Calculated properties

iridium monosilicide (space group Pnma, #62), bismuth diffusion by exchange with a vacancy, Si sublattice, paired with V_Si, lattice parameters b < a < c
functional: r2SCAN meta-GGA
Bader charge on Bi in the most stable configuration: 0.68 e
magnetic moment of the bismuth atom in the minimum-energy configuration: 0 μ_B
relaxation volume Ω_rel of the lowest-energy state: 7.6 Å^3
minimum Bi-Ir distance in the ground state: 2.60 Å
minimum Bi-Si distance in the ground state: 2.78 Å